DFT results

When wurtzite Al0.83Sc0.17N with O on 12.5% of the anion sites and compensating vacancies on 4.17% of the cation sites (stress-free, one quasi-random Al38Sc8N42O6 cell) is calculated with r²SCAN+rVV10 (remark: this method missed its lab check), the squared thickness-mode coupling factor k_t² is 15.1 %. We ran RPA+rSE@PBEsol//r²SCAN+rVV10 on GaMe3 adsorbed on fluorinated α-Al2O3(0001), with 15.3 bridging F per nm² (coverage 0.73 per nm², intact) (remark: not checked against measurements) and found that its ΔE_ads (negative means binding) is -0.33 eV. When atomic F adsorbed on bare hexagonal La2O3(0001) (coverage 0.83 per nm²) is calculated with r²SCAN+rVV10, the adsorbate net charge from Bader analysis is -0.81 e, the vacuum energy level shift on adsorption is 0.15 eV and the absolute value of the Hirshfeld magnetic moment on the adsorbate is 0.01 μB. We ran r²SCAN+rVV10 on tetragonal (P42/nmc) HfO₂ co-doped with La on 3.12% and Gd on 3.12% of the cation sites, with compensating vacancies on 1.56% of the O sites (stress-free, one quasi-random Hf30LaGdO63 cell) (remark: the tetragonal cell is distorted, and is tetragonal only on average) and found that its effective CN of O is 3.4 and its mean bond distance of O to its bonded neighbours is 2.141 Å. We ran RPBE on rescaled rev-vdW-DF2 geometries on a single Hf dopant replacing a host atom 4.4 Å under the W(110) surface (remark: the same calculation in rev-vdW-DF2 missed its lab check on pure metals) and found that its E_sub (Hf replacing W, solid Hf and W as references) is -0.22 eV. When gaseous Rh(C2H4)(C2H5)(acac)I (acac: acetylacetonate) is calculated with ωB97X-D3(BJ), the μ is 6.22 D. When the reaction O(surface) + F2(g) → 2 F(surface) + 1/2 O2(g) on initially bare amorphous HfO2, after replacing 2.5 O per nm² by 2 F each (1.20 nm² cell) is calculated with r²SCAN+rVV10 (remark: not checked against measurements; a rebuilt layer, which a real surface needn't reach; one patch of a glass that a learned potential made), the mean energy change of the reaction on going from zero to this coverage is -5.62 eV. When the reaction W(CO)6 → W(CO)5* + CO* (dissociative adsorption) on Ru(0001) clean surface (1.01 nm² cell) is calculated with r²SCAN+rVV10 (remark: this method missed its lab check on barriers; a lower path may exist), the activation barrier relative to an intermediate is 0.24 eV, the saddle-point energy relative to the separated reactants is -3.83 eV and the barrier for the back reaction out of an intermediate is 0.49 eV. We ran r²SCAN on the 90° Shockley partial dislocation in CdTe [F4̄3m, cubic] (Burgers vector 1/6⟨112⟩, line along ⟨110⟩, glide plane (111), core structure: glide set, unreconstructed, dipole array with cores 22 Å apart) (remark: not checked against measurements; the cell has little or no gap, so it may not be converged) and found that its dislocation core energy per unit length (core radius rc = b), average of the Cd and Te cores is 0.183 eV/Å and its total energy per unit length of dislocation line, E_core + Eel + ESF, Cd/Te core average is 0.347 eV/Å. When the bcc Mo(110) / Hf-terminated CuAl2-type Hf2Si(110) junction (listed from the bottom up, matched at 10:3 surface cells, strained by up to 1%, close-packed rows parallel) is calculated with r²SCAN (remark: an idealized interface; a lower structure may exist), the interfacial layer separation between the bottom Mo and the top Hf₂Si is 0.79 Å, the closest Mo–Si contact across the lower Mo/upper Hf₂Si interface is 2.50 Å and the closest Mo–Hf contact across the lower Mo/upper Hf₂Si interface is 2.93 Å. We ran HSE06 on r²SCAN geometries (VASP) on Sn_Ge at the (111) CTB in Ge [Fd3̄m, cubic] (charge 0) (remark: not checked against measurements) and found that its segregation energy at the site closest to the fault plane (negative = bound) is -0.029 eV. When a Ga atom (neighbours O at 1.81, 1.81 and 1.86 Å; nearest metal Ga at 2.72 Å; 1.59 Å from the defect) at an O vacancy (charge +1; the missing O was bonded to 3 Ga; nearest metals Ga at 1.6 Å, Ga at 1.7 Å, Ga at 2.6 Å, Ga at 3.3 Å and Ga at 3.4 Å) in amorphous Ga-Zn oxide (Ga:Zn = 5:1) is calculated with LAK on r²SCAN geometries (remark: a learned potential made the glass; the structure isn't a minimum in HSE06; this form is never the stable one in HSE06), the s contribution to the local spin moment in the PAW sphere is 0.039 electrons, the p-orbital spin population in the atom's PAW sphere is 0.082 electrons and the d-projected spin population within the atomic PAW sphere is 0.015 electrons. When an O atom (bonded to 2 Ga and 1 Zn at 1.85 to 1.90 Å) in amorphous mixed oxide of indium, gallium and zinc in the atomic proportions 1:1:2 (defect-free, quenched sample 1) is calculated with HSE06 on r²SCAN geometries (remark: such values missed their lab check; a learned potential made the glass), the nuclear quadrupole coupling constant C_Q of ¹⁷O is 5.36 MHz. We ran r²SCAN ΔSCF on r²SCAN+rVV10 geometries on a Cl atom (in Cl3Hf; bonded to Hf, and to Mo of the surface) of the adsorbed product of the step HfCl4 → HfCl3* + Cl* on O-covered Mo(110) (0.50 ML, threefold sites, 2×1) (coverage 0.89 per nm²) (remark: not checked against measurements; the product may have lower forms) and found that its Cl 2p3/2 BE shift (after adding the work function of the surface without adsorbates, reference: Cl attached to Hf in HfCl₄ vapor) is -1.90 eV, its Cl 2p3/2 binding-energy shift excluding final-state relaxation, relative to Cl bound to Hf in gaseous HfCl₄ and aligned to the vacuum level by adding the adsorbate-free work function is 0.55 eV and its Cl 2p3/2 final-state shift (screening part only) vs. Hf-bonded Cl in HfCl₄(g), after adding the adsorbate-free surface work function is -2.45 eV. We ran r²SCAN on BaCd₁₁ [I4₁/amd, tetragonal] (r2SCAN structure) and found that its mean Fermi velocity vF is 8.46 ×10⁵ m/s. When an O atom (neighbours Zn at 1.93 Å (which has 3 O), Zn at 1.97 Å (4 O), Zn at 1.97 Å (4 O), In at 2.30 Å (6 O); 3.16 Å from the defect) at an O vacancy (charge +1; the missing O was bonded to 2 In and 3 Zn; nearest metals Zn at 1.9 Å, In at 2.2 Å, Zn at 2.4 Å, Zn at 2.6 Å and In at 2.6 Å) in amorphous In-Zn-O with In:Zn = 1:1 is calculated with r²SCAN (remark: not checked against measurements; a learned potential made the glass; it may ionize in a larger cell; this form is never the stable one in HSE06), the contact hyperfine parameter for O-17 is -33.6 MHz, the smallest-magnitude ¹⁷O A-tensor principal component is -24.6 MHz, the ¹⁷O hyperfine tensor eigenvalue of second-largest magnitude is -24.8 MHz and the ¹⁷O hyperfine coupling Azz (largest-magnitude principal value) is -51.4 MHz.